Calculated properties

According to TASK, interstitial hydrogen near the interface between amorphous Al<sub>2</sub>O<sub>3</sub> and the underlying amorphous InGa<sub>3</sub>Zn<sub>2</sub>O<sub>8</sub> (0.6 Å into the amorphous InGa3Zn2O8 from interface 1, bonded to 1 O at charge +1, bonded to 1 Ga + 1 Zn at charge -1) (remark: one site in one model; one charge is only metastable; the glass itself may hold the carrier; its depth differs with its charge; the same calculation in HSE06 missed its lab check) has a (+1/-1) charge transition level above the VBM of amorphous InGa<sub>3</sub>Zn<sub>2</sub>O<sub>8</sub> of 2.91 eV.
According to r²SCAN, N-decorated O vacancy near the interface of amorphous HfO<sub>2</sub> on amorphous InGa<sub>3</sub>Zn<sub>2</sub>O<sub>8</sub> (5.8 Å into the amorphous HfO2 from interface 1) (remark: one site in one model; a metastable level in HSE06; includes a wider rearrangement of the stack; the same calculation in HSE06 missed its lab check) has a (+4/+3) charge transition level above the VBM of amorphous InGa<sub>3</sub>Zn<sub>2</sub>O<sub>8</sub> of 1.56 eV, a (+3/+2) charge transition level above the VBM of amorphous InGa<sub>3</sub>Zn<sub>2</sub>O<sub>8</sub> of 1.26 eV and a (+1/0) charge transition level above the VBM of amorphous InGa<sub>3</sub>Zn<sub>2</sub>O<sub>8</sub> of 1.46 eV.